At the r²SCAN level, Mg2Cr3TiS8 in R-3m shows a centroid of the Mg-projected phonon DOS of 263 cm^-1, a centroid of the Cr-projected phonon DOS of 226 cm^-1, a centroid of the Ti-projected phonon DOS of 209 cm^-1 and a centroid of the S-projected phonon DOS of 258 cm^-1.
According to r²SCAN, CaCr2Se4 in P2/m (at 300 K) has a median speed of heat-carrying phonons along the highest-κ direction of 1.8 km s⁻¹ and a median heat-carrier lifetime in the most thermally conductive direction of 11 ps.